Calculations on monoclinic O8P2ScV (C2/m) with revPBE0 yield a net magnetic moment of 0.2 μB per atom.

With PBEsol, we obtain for tetragonal intermetallic HfTa4Nb5 (110) (P4/mmm) (9.3 Å film) a work function of 4.7 eV.

Calculations on monoclinic Ag3O8P2Sc (C2/m) with rMS-RPBEl yield a volume of 13 Å³ per atom.

Calculations on Ga substituting for Fe in cubic BaFeO3 (Pm-3m) (1 in 7) with PBEsol yield a density of states within about 0.4 eV of the Fermi level of 0.219 states/eV per atom, a spin polarisation near the Fermi level of -14.93 %, a net spin moment of the cell of 21.81 μB and a largest spin moment on one atom of 2.761 μB.